## ordered Ba0.5Sr0.5TiO3 [P4/mmm, No. 123], +1.6% equibiaxial strain in (001), other strain components zero
PBEsol results
strain energy E_s: 7.611 meV/atom
average in-plane stress (tensile positive): 6.392 GPa

## ordered Ga0.5Al0.5P0.5As0.5 [Pmm2, No. 25], +2.25% (100) biaxial strain
LDA results
strain energy E_s: 11.16 meV/atom
average in-plane stress (tensile positive): 3.723 GPa

## Nb3MoRu2 [P4/mmm, No. 123], +2% (001) biaxial strain
MACE-MPA-0 (machine-learned potential) results
strain energy E_s: 15.44 meV/atom
average in-plane stress (tensile positive): 7.658 GPa

## ordered PbS0.25Se0.5Te0.25 [C2/m, No. 12], -1.5% (001) biaxial strain
PET-OMAD-S (machine-learned potential) results
strain energy E_s: 3.176 meV/atom
average in-plane stress (tensile positive): -1.169 GPa

## Pd2Pb [P63/mmc], +2% biaxial strain in the (0001) plane
SevenNet-l3i5 (machine-learned potential) results
strain energy E_s: 8.411 meV/atom
average in-plane stress (tensile positive): 3.468 GPa

## AgMnTiS4 [Imma, No. 74], +3% equibiaxial strain in (001), other strain components zero
MACE-MPA-0 (machine-learned potential) results
strain energy E_s: 16.37 meV/atom
average in-plane stress (tensile positive): 4.207 GPa

## ordered Cs0.75Na0.25Te [Immm, No. 71], uniaxial strain ∥ [001]: -0.8%
PET-OMAD-S (machine-learned potential) results
strain energy E_s: 0.216 meV/atom
uniaxial stress (tension positive): -0.189 GPa

## Ti3Pd2PtIn3 [P-62m, No. 189], uniaxial strain ∥ [0001]: +3.6%
HSE06 results
remark: doubtful
strain energy E_s: 8.515 meV/atom
uniaxial stress (tension positive): 4.025 GPa

## A15 Ti3Ir [Pm-3n, No. 223], uniaxial strain ∥ [110]: +1.5%
MACE-MPA-0 (machine-learned potential) results
strain energy E_s: 1.018 meV/atom
uniaxial stress (tension positive): 1.415 GPa

## BaPdS2 [Cmcm], -1% biaxial strain in the (001) plane
SevenNet-0 (machine-learned potential) results
strain energy E_s: 1.201 meV/atom
average in-plane stress (tensile positive): -0.763 GPa

## full-Heusler ZrCo2Ga [Fm-3m, No. 225], +2% (001) biaxial strain
LDA results
remark: doubtful
strain energy E_s: 6.333 meV/atom
average in-plane stress (tensile positive): 3.311 GPa

## Pt2Al3 [P-3m1, No. 164], shear strain of +2.25% between the [0001] and [1-100] directions
CHGNet 0.3.0 (machine-learned potential) results
strain energy E_s: 0.517 meV/atom
τ: 0.384 GPa